Simulation summary

We ran r2SCAN meta-GGA on Sc2O3 (scandium oxide) (Immm) and found that its calculated smallest valence-to-conduction band gap at the same k-point is 3.846 eV. In experiments on Sc2O3 (bixbyite, Ia-3), the band gap is 6.3 eV.
When Li2TlAlSe4 (I-4) (-1% biaxial strain in the (001) plane) is calculated with DD-PBE0, the calculated smallest valence-to-conduction band gap at the same k-point is 2.534 eV.
We ran evGW0@r²SCAN on BaSr3S4 (P4/mmm) and found that its calculated smallest valence-to-conduction band gap at the same k-point is 4.054 eV.
We ran DFT (PBEsol) on Sr2PbSe3 (P-3m1) and found that its calculated smallest valence-to-conduction band gap at the same k-point is 1.590 eV.